Computed values

crystal; symmetry; functional; result
Rh₅Ir₂Pt; I4/mmm; DFT-r2SCAN; "DOS at EF with SOC 1.12 per eV per atom; cohesive energy Ec including the spin-orbit interaction 5.57 eV/atom"
AuBe₁₂; I4/mmm; DFT-r2SCAN; DOS at EF with SOC 0.23 per eV per atom